intermetallic Fe$_2$Co$_3$Ni (P3m1, #156), +1.5% biaxial strain in the (11-20) plane / DFT-PBE / lattice parameter a 2.532 angstrom / length of lattice vector c 12.58 angstrom / D$_{calc}$ 8.370 g/cm3 / mean nearest-neighbor separation 2.480 angstrom / shortest Ni nearest-neighbour distance 2.480 angstrom / maximum first-shell Ni–neighbour separation r$_{max}$ 2.548 angstrom
Si$_2$As$_2$O (Cmc2$_1$, #36), -0.75% biaxial strain in the (100) plane / DFT-PBEsol / lattice parameter a 10.42 angstrom / cell length b 6.264 angstrom / length of lattice vector c 5.972 angstrom / D$_{calc}$ 3.784 g/cm3 / mean nearest-neighbor separation 1.944 angstrom / shortest O nearest-neighbour distance 1.674 angstrom